At the TASK level, Al2O3/GaN(0001) interface with a nearby nitrogen vacancy (interface 1: Ga-polar GaN(0001) against Al2O3, site 1.5 Å into GaN with 4 Ga neighbours) (remark: one site in one model; one charge is only metastable; the defect moves or rebonds away from this site; includes a wider rearrangement of the stack; the same calculation in HSE06 missed its lab check) shows a transition level above valence band of GaN (+1/0) of 3.39 eV. At the HSE06 level, a Si dangling bond (backed by three N) with P in place of the Si near the interface of Si3N4 on the polar faces of GaN (1.0 Å deep in a-Si3N4 on N-face GaN (000-1), interface 2) (remark: one site in one model; a metastable level; this method missed its lab check) shows a transition level above valence band of GaN (+1/0) of 1.40 eV. According to HISS, SiO2/GaN(1-100) interface with a nearby oxygen vacancy (distance to interface 2 = 4.3 Å, in a-SiO2, Si coordination number 2) (remark: one site in one model; not converged with the cell's size; the same calculation in HSE06 missed its lab check) has a transition level above valence band of GaN (+2/0) of 2.70 eV. At the TASK level, a Ga dangling bond (backed by three N) near the interface of Al2SiO5 on GaN(0001) (0.8 Å into the GaN from interface 1, the Ga face, (0001), of GaN against Al2SiO5) (remark: one site in one model; the same calculation in HSE06 failed its lab check on Si and SiC) shows a transition level above valence band of GaN (+1/0) of 2.41 eV. According to TASK, a near-interface H_i at the GaN(0001)/pseudomorphic Al0.5Ga0.5N interface (defect 5.3 Å deep in GaN from interface 1, gallium face (0001) in contact with Al0.5Ga0.5N, attached to 1 N when its charge is +1 and 3 Ga when it is -1) (remark: one site in one model; one charge is only metastable; the same calculation in HSE06 missed its lab check) has a transition level above valence band of GaN (+1/0) of 3.47 eV. At the r2SCAN level, an N vacancy near the interface of pseudomorphic Al0.25Ga0.75N on GaN(0001) (1.6 Å from the Al0.25Ga0.75N/Ga-face GaN(0001) interface (interface 1), on the GaN side) (remark: one site in one model; one charge is only metastable; the same calculation in HSE06 missed its lab check) shows a transition level above valence band of GaN (+3/+2) of -0.09 eV, a transition level above valence band of GaN (+3/+1) of -0.11 eV, a transition level above valence band of GaN (+2/+1) of -0.12 eV, a transition level above valence band of GaN (+1/0) of 2.41 eV and a transition level above valence band of GaN (0/-1) of 2.57 eV. According to HSE06, HfO2/GaN(0001) interface with a nearby oxygen vacancy (2.5 Å into amorphous HfO2 from interface 1 (Ga face, (0001), of GaN), site bonded to 3 Hf) (remark: one site in one model; one charge is only metastable; a lower structure may be missing; this method missed its lab check) has a transition level above valence band of GaN (+2/+1) of 3.77 eV, a transition level below conduction band of GaN (+2/+1) of -0.56 eV, a transition level above valence band of amorphous HfO2 (+2/+1) of 4.70 eV and a transition level below conduction band of amorphous HfO2 (+2/+1) of 0.86 eV.